With bond-order (force field), we obtain for CdZnTe2 (space group P3m1) (-2.4% biaxial strain in the (0001) plane, other dimensions held) a lowest ω_opt(Γ) (< 0 if imaginary) of 61.54 1/cm.
Calculations on ordered Zr0.5Hf0.5O2 (space group P2/c) (on the lattice of ZrTiO4) with PET-MAD-S 1.6 (machine-learned potential) yield a lowest ω_opt(Γ) (< 0 if imaginary) of -111.8 1/cm.
With PET-OMat-S (machine-learned potential), we obtain for Li3PS4 (space group I-42m) (-1% uniaxial strain along [110]) a lowest ω_opt(Γ) (< 0 if imaginary) of 99.20 1/cm.
With PET-MAD-S 1.6 (machine-learned potential), we obtain for AuInS3 (space group C2/c) a lowest ω_opt(Γ) (< 0 if imaginary) of 36.59 1/cm.
With DFT-PBEsol, we obtain for alpha-PbF2 (+1.2% biaxial strain in the (001) plane) a lowest ω_opt(Γ) (< 0 if imaginary) of 23.74 1/cm, a relative permittivity ε_r (electronic contribution, averaged over directions) of 3.682 and a long-wavelength index of refraction (isotropic average) of 1.919. Experiment gives unstrained PbF2 (fluorite, Fm-3m) an electronic permittivity of 2.9 (approximate value). Experiment gives unstrained PbF2 (orthorhombic, Pnma) a refractive index of 1.83 (powder, average index).
With DFT (LDA), we obtain for cubic perovskite CsCdF3 a lowest ω_opt(Γ) (< 0 if imaginary) of 84.49 1/cm.
With PET-OMAD-S+D3(BJ) (machine-learned potential), we obtain for ordered WS1.5Se0.5 (space group Pmm2) (+1% uniaxial strain along [001]) a lowest ω_opt(Γ) (< 0 if imaginary) of 30.98 1/cm.
Calculations on Sr3ZnO4 (space group Pm-3m) with MACE-MPA-0+D3(BJ) (machine-learned potential) yield a lowest ω_opt(Γ) (< 0 if imaginary) of -220.3 1/cm.